Computed values

HSE06@PBE gives the (11-20) surface of InGaP2 (P3m1) (6.0 Å film) an electron affinity (EA) of 4.2 eV.
HSE06@PBE gives monoclinic GaInO3(100) (C2/m) (19.4 Å thick) an electron affinity (EA) of 4.9 eV.
r²SCAN predicts that zinc blende aluminum monophosphide(110) (17.4 Å thick) has an electron affinity (EA) of 4.4 eV.
revPBE+D3(BJ) predicts that the (11-20) surface of MgZnSSe (P3m1) (12.1 Å film) has an electron affinity (EA) of 3.5 eV.